Calculated properties

Task: estimate the PBEsol result for a neutral Ni-on-Si antisite in fluorite-type NiSi2 (Ni-rich environment, 24 atoms per supercell).
Answer: defect formation energy -0.9 eV

Q: What does PBEsol give for a neutral Zr-on-Ti antisite (site 1 of 2) in ZrTi3O8 in Cmmm (24-atom cell, from the pure elements)?
A: The defect formation energy is -0.8 eV.

Task: estimate the r2SCAN result for a neutral H interstitial in Nb in Im-3m (32-atom cell, from the pure elements).
Answer: defect formation energy -0.5 eV

Q: What does LDA give for a neutral H-site vacancy (2-fold site) in TiBaTe2H2 in Pmm2 (biaxially strained by +0.75% in the (100) plane (ordered-cell indices), supercell of 24 atoms, chemical potentials of the pure elements) (remark: doubtful: it includes the strain energy of another functional's geometry)?
A: The defect formation energy is 0.2 eV.

Task: estimate the PBEsol result for a neutral Ge-site vacancy in Hf3Ge2 in P4/mbm (Ge-rich environment, 40 atoms per supercell).
Answer: defect formation energy 3.5 eV

Task: estimate the vdW-DF-cx result for a neutral Ta-on-Mo antisite (site 1 of 2) in Mo2WTaS8 in Pmm2 (24-atom cell, chemical potentials of the pure elements) (remark: doubtful: it includes the strain energy of another functional's geometry).
Answer: defect formation energy -0.4 eV

Q: What does PET-OMat-S+D3(BJ) (machine-learned potential) give for a neutral W-on-Cr antisite in WCrS2Se2 in P3m1 (24-atom cell, from the pure elements)?
A: The defect formation energy is -0.3 eV.

Task: estimate the AM05 result for a neutral Si-on-Ge antisite (site 6 of 6) in SnSi5Ge6 in Pm (24-atom cell, chemical potentials of the pure elements) (remark: doubtful: it includes the strain energy of another functional's geometry).
Answer: defect formation energy 0.0 eV